Computed values

When Al3 Au4 (space group Fmmm, #69) is calculated with WC, the N(E) within ~0.4 eV of EF is 0.190 states/eV per atom.
When a neutral Te vacancy (next to 6 In) in In2Ga2STe3 (space group R3m) (32-atom cell) is calculated with DFT (LDA), the N(E) within ~0.4 eV of EF is 0.372 states/eV per atom.
When a neutral missing lanthanum atom (14-fold site) in La3 Rh2 (space group R-3, #148) (30-atom supercell) is calculated with DFT (LDA), the N(E) within ~0.4 eV of EF is 0.747 states/eV per atom.
We ran DFT-r2SCAN on a neutral interstitial krypton atom in Se5 Te1 Y5 (space group P-1, #2) (33-atom supercell) and found that its N(E) within ~0.4 eV of EF is 0.330 states/eV per atom.
We ran DFT-r2SCAN on a zirconium dopant on an yttrium site in Al2 Au8 Y1 (space group C2/m, #12) (substitution level 1/4) and found that its N(E) within ~0.4 eV of EF is 0.280 states/eV per atom.
When a titanium dopant on a hafnium site (site 1 of 2) in C5 Hf4 Nb1 (space group C2/m, #12) (substitution level 1/12) is calculated with DFT-r2SCAN, the N(E) within ~0.4 eV of EF is 0.198 states/eV per atom.
When Al3 Ni1 Pt4 Y2 (space group P-4m2, #115) is calculated with HSEsol, the N(E) within ~0.4 eV of EF is 0.410 states/eV per atom.
We ran r2SCAN+D4 on a neutral aluminum antisite on the gallium site (site 2 of 6) in Al1 Ga3 N3 P1 (space group P3m1, #156) (48-atom supercell) and found that its N(E) within ~0.4 eV of EF is 0.043 states/eV per atom.
When a neutral Cu-on-Rh antisite (next to 6 Al and 2 Cu) in Rh6CuAl5 (space group C2/m) (36-atom cell) is calculated with DFT-r2SCAN, the N(E) within ~0.4 eV of EF is 0.216 states/eV per atom.
When a neutral Sn vacancy (site 1 of 5) in AuCu5Sn5Bi (space group P1) (24-atom cell) is calculated with DFT-r2SCAN, the N(E) within ~0.4 eV of EF is 0.360 states/eV per atom.
We ran DFT-PBEsol on a neutral missing germanium atom in Ge2 Ru1 Zr2 (space group P4/mbm, #127) (30-atom supercell) and found that its N(E) within ~0.4 eV of EF is 0.548 states/eV per atom.
We ran DFT-PBEsol on a neutral missing carbon atom (site 4 of 4) in Al2 C4 Ti3 W3 (space group P3m1, #156) (48-atom supercell) and found that its N(E) within ~0.4 eV of EF is 0.491 states/eV per atom.
We ran vdW-DF-C09 on a neutral Rh vacancy in Y2Rh3Si (space group P63/mmc) (36-atom cell) and found that its N(E) within ~0.4 eV of EF is 0.537 states/eV per atom.
We ran DFT-PBEsol on YSi3 (space group I4/mmm) and found that its N(E) within ~0.4 eV of EF is 0.371 states/eV per atom.
We ran DFT-PBEsol on a germanium dopant on a phosphorus site (site 2 of 6) in As2 Mo3 P6 W1 (space group Cm, #8) (substitution level 1/18) and found that its N(E) within ~0.4 eV of EF is 0.226 states/eV per atom.
We ran MS-PBEl on Pb substituting for In in BaMgAg2In2 (space group P-3m1) (25% Pb) and found that its N(E) within ~0.4 eV of EF is 0.457 states/eV per atom.
We ran OFR2 on Ru3PtGa4 (space group R-3m) and found that its N(E) within ~0.4 eV of EF is 0.387 states/eV per atom.
We ran DFT (LDA) on Ge5 Si1 Sn6 (space group P3m1, #156) and found that its N(E) within ~0.4 eV of EF is 0.180 states/eV per atom.
When a neutral Pd-on-Mg antisite in MgPd2Zn (space group P4/mmm) (32-atom cell) is calculated with DFT-r2SCAN, the N(E) within ~0.4 eV of EF is 0.247 states/eV per atom.
When an arsenic dopant on a selenium site (next to 3 Zr) in Pt1 Se2 Te2 Zr1 (space group P3m1, #156) (substitution level 1/8) is calculated with DFT (LDA), the N(E) within ~0.4 eV of EF is 0.237 states/eV per atom.
We ran DFT-r2SCAN on a neutral missing molybdenum atom in B1 Ga1 Mo2 (space group P6₃/mmc, #194) (32-atom supercell) and found that its N(E) within ~0.4 eV of EF is 0.410 states/eV per atom.
When Mo substituting for Ta in Ta2Ni3Zn (space group P63/mmc) (1 in 12) is calculated with DFT-PBEsol, the N(E) within ~0.4 eV of EF is 1.065 states/eV per atom.
We ran DFT-r2SCAN on Ca substituting for Gd in GdNi2 (space group Fd-3m) (25% Ca) and found that its N(E) within ~0.4 eV of EF is 0.704 states/eV per atom, its spin polarisation in the vicinity of the Fermi level is 20.69 %, its net spin magnetization integrated over the cell is 20.98 μB and its highest spin moment of any atom is 7.195 μB.
When a zinc dopant on a gold site in delta-AuSn (space group P6₃/mmc, #194) (substitution level 1/16) is calculated with SG4, the N(E) within ~0.4 eV of EF is 0.341 states/eV per atom.